formula  symmetry  system  functional  remark  EA [eV]
ScSeCl  Pmmn  sheet, 2 layers  r2SCAN meta-GGA  -  4.56
(010) InGaNAs surface  Cm  9.2-Å-thick slab  HSE12s  doubtful: this k-mesh is coarse for a metal  4.45
(110) Pb5Se4Te surface  I4/mmm  12.4-Å-thick slab  DFT (PBEsol)  -  3.67
MgYCuP2  P3m1  (11-20) surface, 4.0 Å film  DFT (PBEsol)  -  3.02
(11-20) Ir2InO6 surface  P-31m  5.1-Å-thick slab  HSE06 hybrid DFT  -  5.51
(100) Cd2Zn3S4Se surface  I-4m2  3.9-Å-thick slab  N12  -  3.24
(100) orthorhombic perovskite yttrium indium oxide surface  -  8.7-Å-thick slab  HISS  -  3.23
ScBiS2  -  (010) slab, ~7 Å thick ({11-20} of the parent hexagonal lattice), outermost Sc replaced by La  HSE06 hybrid DFT  doubtful: the cells may differ in a second way, such as a distortion that only some of them made, so their differences needn't come from the stated change  2.59
MgCdZn4O6  C2/m  (100) surface, 6.5 Å film  HLE16  -  4.50
(100) matlockite-type BaFI surface  -  11.5-Å-thick slab  AM05  -  0.72
HfSnPtSe6  -  lead dopant on a tin site in a sheet, on 1 of 4 sublattice sites  HISS  -  5.28
LuScO3 (lutetium scandate)  P63/mmc  (11-20) face, 5.3-Å-thick slab  DFT (PBEsol)  -  2.01
HfPtSe2Te2  Cm  ultrathin sheet, 1L nanosheet  DFT-LDA  doubtful  4.90
(100) Ba2CdSb2 surface  Cmc21  9.7-Å-thick slab  DFT (PBEsol)  -  2.94
(001) MgGaAs surface  C2  22.5-Å-thick slab  DFT (PBEsol)  -  3.24
MgC2 (magnesium acetylide)  P42/mnm  (100) face, 7.8-Å-thick slab  DFT-LDA  -  4.05